Simulation summary

When rhombohedral ordered Mg0.5Zn0.375Hg0.125F [R-3m, No. 166] is calculated with PET-MAD-S 1.6 (machine-learned potential), the heat of formation is -2.63 eV atom⁻¹. When La2Cu4AsP3 [Amm2] is calculated with r2SCAN, the atomic volume is 17.5 Å^3/atom. When a (100)-oriented surface of tetragonal Fr2HgF2Cl2 [I4/mmm, No. 139] (thickness t = 7.4 Å) is calculated with HISS, the E_vac − E_VBM is 6.69 eV. When Nb substituting for Ta in Ta4WRu3 [I4/mmm] (1 in 16) is calculated with HSE06, the average DOS within approximately ±0.4 eV of the Fermi level is 0.577 states/eV per atom. We ran r2SCAN on the neutral La_Pd defect in hexagonal La2PdAs2 [P63/mmc, No. 194] (supercell size: 30 atoms) and found that its average DOS within approximately ±0.4 eV of the Fermi level is 0.326 states/eV per atom. When a neutral Y-on-Au antisite in Ba2YAuO6 [Fm-3m] (40-atom cell, from the pure elements) is calculated with LDA (remark: doubtful: it includes the strain energy of another functional's geometry), the E_form is -5.73 eV. When a neutral Ni vacancy in NiHgF6 [R-3] (32-atom cell) is calculated with PBEsol+DMFT, the highest long-lived on-site d-electron moment in the paramagnetic (PM) phase is 0.201 Bohr magnetons and the maximum equal-time d-shell moment is 1.162 Bohr magnetons. We ran LDA on the Co_Si defect (site 3 of 7) in orthorhombic Sn5Si7 [Pmm2, No. 25] (substituted fraction x = 1/14) and found that its theoretical occupied-unoccupied gap is 0.000 eV. We ran HSE06 on monoclinic Nb2TiVS5O3 [Cm, No. 8] and found that its average DOS within approximately ±0.4 eV of the Fermi level is 0.117 states/eV per atom, its spin polarisation in the vicinity of the Fermi level is 6.14 % and its maximum spin magnetic moment on a single atom is 1.580 Bohr magnetons. We ran PBEsol on tetragonal MgLaSi2 [I41/amd, No. 141] and found that its average DOS within approximately ±0.4 eV of the Fermi level is 0.279 states/eV per atom. We ran MACE-MPA-0 (machine-learned potential) on tetragonal La2Ni4P3 [I-4m2, No. 119] and found that its heat of formation is -0.95 eV atom⁻¹. We ran EAM (force field) on tetragonal Ta4FePt [P4/mcc, No. 124] and found that its elastic constant C44 is 58.68 GPa, its Poisson's ratio (Voigt–Reuss–Hill average) is 0.359, its polycrystalline longitudinal elastic wave velocity vl is 3.750 km s⁻¹, its isotropic aggregate VS is 1.757 km s⁻¹ and its elastic Debye temperature θD is 230.4 K. We ran SCAN+rVV10 on monoclinic TiV4Cr [C2/m, No. 12] (remark: doubtful: it includes the strain energy of another functional's geometry) and found that its heat of formation is 0.07 eV atom⁻¹. We ran HISS on the neutral Sn_Se defect (site 3 of 8) in triclinic TiSn2PtSe8 [P1, No. 1] (supercell size: 24 atoms) (remark: doubtful: the run may have ended in a false, metastable or unconverged electronic or spin state) and found that its average DOS within approximately ±0.4 eV of the Fermi level is 0.189 states/eV per atom. We ran r2SCAN+SOC on a (11-20)-oriented surface of rhombohedral RhPtCu2 [R3m, No. 160] (thickness t = 6.6 Å) (remark: doubtful) and found that its average DOS within approximately ±0.2 eV of the Fermi level is 1.130 states/eV per atom. We ran EAM (force field) on orthorhombic WPt5 [Cmmm, No. 65] (remark: without LO-TO splitting) and found that its top zone-centre optical mode is 158 cm⁻¹.